r2SCAN meta-GGA run on half-Heusler HfNiSn (F-43m) finished: average atomic basin volume of hafnium from Bader analysis = 15.0 Å³, average atomic basin volume of nickel from Bader analysis = 17.2 Å³, average atomic basin volume of tin from Bader analysis = 23.9 Å³
r2SCAN meta-GGA run on Pr5NiPb3 (P63/mcm) finished: density = 8.31 g/cc